{"formula": "atomic Cl adsorbed on Si-terminated Mo3Si(110) precovered with 3.0 CO per nm²", "case": "1.35 nm² cell", "xc": "rev-vdW-DF2", "d(Cl_ads–Si_surf), shortest [Å]": 2.20, "d(Cl_ads–Mo_surf), shortest [Å]": 2.76}
{"formula": "Cl/NbSi2(10-12) (adatom, Si-terminated surface, preadsorbed F at 11.7 nm⁻²)", "case": "1.53 nm² of surface per periodic cell", "xc": "rev-vdW-DF2", "remark": "the surface itself rearranges; the layer rearranges into a lower form than its reference; the layer has a lower arrangement that the search missed; may include a further rebuilding of the surface", "d(Cl_ads–Si_surf), shortest [Å]": 2.15, "d(Cl_ads–Nb_surf), shortest [Å]": 2.68}